A (110) slab of Cu<sub>2</sub>SiS<sub>3</sub> [Cmc2<sub>1</sub>, No. 36] (16.3 Å film) was studied in DFT (LDA), where its IP equals 5.46 eV.
The (100) surface of Be3ZnO4 [I-42m] (6.0 Å film) was studied in HISS, where its IP equals 7.96 eV.